orthorhombic Ag2S [Cmcm] | r2SCAN shifted to the HSE06 gap | refractive index n (λ → ∞): 2.77 | high-frequency dielectric constant: 7.65 | real part of the complex refractive index at 589 nm: 3.10 | Δn (long-wavelength limit): 0.220 | birefringence value (Δn) at λ = 589 nm: 0.399 | direct absorption edge (α = 1 μm⁻¹): 2.27 eV [expt.: Ag2S (P21/c): refractive index 3.55 (at 589 nm)]
monoclinic KMgPO4 [P21/c] | r2SCAN shifted to the HSE06 gap | refractive index n (λ → ∞): 1.51 | high-frequency dielectric constant: 2.28 | real part of the complex refractive index at 589 nm: 1.52 | Δn (long-wavelength limit): 0.008 | birefringence value (Δn) at λ = 589 nm: 0.008 | Abbe number (νd): 79
monoclinic K2SrCeO4 [P2/m] | r2SCAN shifted to the HSE06 gap | refractive index n (λ → ∞): 1.82 | high-frequency dielectric constant: 3.33 | real part of the complex refractive index at 589 nm: 1.86 | Δn (long-wavelength limit): 0.143 | birefringence value (Δn) at λ = 589 nm: 0.159 | Abbe number (νd): 29
NH4Fe(HAsO4)2 [P-1] | r2SCAN+U shifted to the HSE06 gap | refractive index n (λ → ∞): 1.75 | high-frequency dielectric constant: 3.06 | real part of the complex refractive index at 589 nm: 1.78 | Δn (long-wavelength limit): 0.074 | birefringence value (Δn) at λ = 589 nm: 0.082 | Abbe number (νd): 30
triclinic AgBr7 [P-1] | r2SCAN+rVV10 shifted to the HSE06 gap | refractive index n (λ → ∞): 2.49 | high-frequency dielectric constant: 6.21 | real part of the complex refractive index at 589 nm: 2.92 | Δn (long-wavelength limit): 1.124 | birefringence value (Δn) at λ = 589 nm: 1.631 | direct absorption edge (α = 1 μm⁻¹): 2.37 eV
monoclinic Rb3Bi2USe6 [C2/m] | r2SCAN+rVV10 shifted to the HSE06 gap | refractive index n (λ → ∞): 2.66 | high-frequency dielectric constant: 7.09 | real part of the complex refractive index at 589 nm: 2.82 | Δn (long-wavelength limit): 0.342 | birefringence value (Δn) at λ = 589 nm: 0.324 | direct absorption edge (α = 1 μm⁻¹): 1.44 eV
tetragonal UNF [P4/nmm] | r2SCAN shifted to the HSE06 gap | refractive index n (λ → ∞): 2.48 | high-frequency dielectric constant: 6.16 | real part of the complex refractive index at 589 nm: 2.91 | Δn (long-wavelength limit): 0.136 | birefringence value (Δn) at λ = 589 nm: 0.321 | direct absorption edge (α = 1 μm⁻¹): 2.44 eV
monoclinic Cs2AcBiS4 [P2/m] | r2SCAN+rVV10 shifted to the HSE06 gap | refractive index n (λ → ∞): 2.39 | high-frequency dielectric constant: 5.71 | real part of the complex refractive index at 589 nm: 2.57 | Δn (long-wavelength limit): 0.154 | birefringence value (Δn) at λ = 589 nm: 0.223 | direct absorption edge (α = 1 μm⁻¹): 2.99 eV
tetragonal NH4TcO4 [I41/a] | r2SCAN+rVV10 shifted to the HSE06 gap | refractive index n (λ → ∞): 1.92 | high-frequency dielectric constant: 3.70 | real part of the complex refractive index at 589 nm: 1.98 | Δn (long-wavelength limit): 0.021 | birefringence value (Δn) at λ = 589 nm: 0.022 | Abbe number (νd): 22
monoclinic Ba5B4O10F2 [C2/c] | r2SCAN shifted to the HSE06 gap | refractive index n (λ → ∞): 1.70 | high-frequency dielectric constant: 2.88 | real part of the complex refractive index at 589 nm: 1.71 | Δn (long-wavelength limit): 0.023 | birefringence value (Δn) at λ = 589 nm: 0.024 | Abbe number (νd): 62
rhombohedral SrTcCl6 [R-3] | r2SCAN+rVV10 shifted to the HSE06 gap | refractive index n (λ → ∞): 1.97 | high-frequency dielectric constant: 3.87 | real part of the complex refractive index at 589 nm: 2.05 | Δn (long-wavelength limit): 0.004 | birefringence value (Δn) at λ = 589 nm: 0.007 | Abbe number (νd): 14
NaAgMoCl6 [P-31c] | r2SCAN+U shifted to the HSE06 gap | refractive index n (λ → ∞): 2.04 | high-frequency dielectric constant: 4.18 | real part of the complex refractive index at 589 nm: 2.22 | Δn (long-wavelength limit): 0.028 | birefringence value (Δn) at λ = 589 nm: 0.140 | direct absorption edge (α = 1 μm⁻¹): 1.49 eV
tetragonal DyVO4 [I41/a] | r2SCAN shifted to the HSE06 gap | refractive index n (λ → ∞): 2.17 | high-frequency dielectric constant: 4.70 | real part of the complex refractive index at 589 nm: 2.23 | Δn (long-wavelength limit): 0.116 | birefringence value (Δn) at λ = 589 nm: 0.129 | Abbe number (νd): 25
trigonal K3AcSb2O6 [P-3m1] | r2SCAN shifted to the HSE06 gap | refractive index n (λ → ∞): 1.83 | high-frequency dielectric constant: 3.34 | real part of the complex refractive index at 589 nm: 1.88 | Δn (long-wavelength limit): 0.068 | birefringence value (Δn) at λ = 589 nm: 0.086 | Abbe number (νd): 22
monoclinic Na3FeO3 [P21/c] | r2SCAN+U shifted to the HSE06 gap | refractive index n (λ → ∞): 1.74 | high-frequency dielectric constant: 3.03 | real part of the complex refractive index at 589 nm: 1.79 | Δn (long-wavelength limit): 0.050 | birefringence value (Δn) at λ = 589 nm: 0.054 | Abbe number (νd): 19
monoclinic CoVBr6 [C2/m] | r2SCAN+U+rVV10 shifted to the HSE06 gap | refractive index n (λ → ∞): 2.42 | high-frequency dielectric constant: 5.85 | real part of the complex refractive index at 589 nm: 1.86 | Δn (long-wavelength limit): 0.318 | birefringence value (Δn) at λ = 589 nm: 1.840 | direct absorption edge (α = 1 μm⁻¹): 1.64 eV
monoclinic Cs6H3IBr2 [C2/m] | r2SCAN+rVV10 shifted to the HSE06 gap | refractive index n (λ → ∞): 1.67 | high-frequency dielectric constant: 2.80 | real part of the complex refractive index at 589 nm: 1.71 | Δn (long-wavelength limit): 0.015 | birefringence value (Δn) at λ = 589 nm: 0.018 | Abbe number (νd): 25
SrZn2Cl6 [C2/c] | r2SCAN+rVV10 shifted to the HSE06 gap | refractive index n (λ → ∞): 1.73 | high-frequency dielectric constant: 3.00 | real part of the complex refractive index at 589 nm: 1.76 | Δn (long-wavelength limit): 0.016 | birefringence value (Δn) at λ = 589 nm: 0.017 | Abbe number (νd): 43
trigonal Ba2Co2AlF11 [P32] | r2SCAN+U shifted to the HSE06 gap | refractive index n (λ → ∞): 1.52 | high-frequency dielectric constant: 2.30 | real part of the complex refractive index at 589 nm: 1.53 | Δn (long-wavelength limit): 0.004 | birefringence value (Δn) at λ = 589 nm: 0.004 | Abbe number (νd): 86
tetragonal Ba2SrHf2O7 [I4/mmm] | r2SCAN shifted to the HSE06 gap | refractive index n (λ → ∞): 1.96 | high-frequency dielectric constant: 3.84 | real part of the complex refractive index at 589 nm: 1.99 | Δn (long-wavelength limit): 0.022 | birefringence value (Δn) at λ = 589 nm: 0.024 | Abbe number (νd): 41
triclinic C12H19N5O2 [P-1] | r2SCAN+rVV10 shifted to the HSE06 gap | refractive index n (λ → ∞): 1.76 | high-frequency dielectric constant: 3.08 | real part of the complex refractive index at 589 nm: 1.81 | Δn (long-wavelength limit): 0.318 | birefringence value (Δn) at λ = 589 nm: 0.392 | Abbe number (νd): 17
K2AuSb [Cmcm] | r2SCAN+rVV10 shifted to the HSE06 gap | refractive index n (λ → ∞): 2.76 | high-frequency dielectric constant: 7.62 | real part of the complex refractive index at 589 nm: 3.64 | Δn (long-wavelength limit): 0.647 | birefringence value (Δn) at λ = 589 nm: 1.539 | direct absorption edge (α = 1 μm⁻¹): 1.86 eV
orthorhombic KU3O9 [Cmmm] | r2SCAN+U shifted to the HSE06 gap | refractive index n (λ → ∞): 2.04 | high-frequency dielectric constant: 4.18 | real part of the complex refractive index at 589 nm: 2.12 | Δn (long-wavelength limit): 0.059 | birefringence value (Δn) at λ = 589 nm: 0.068 | Abbe number (νd): 18
monoclinic Si2PoSe3 [Cm] | r2SCAN+rVV10 shifted to the HSE06 gap | refractive index n (λ → ∞): 2.47 | high-frequency dielectric constant: 6.11 | real part of the complex refractive index at 589 nm: 2.69 | Δn (long-wavelength limit): 0.381 | birefringence value (Δn) at λ = 589 nm: 0.466 | direct absorption edge (α = 1 μm⁻¹): 2.36 eV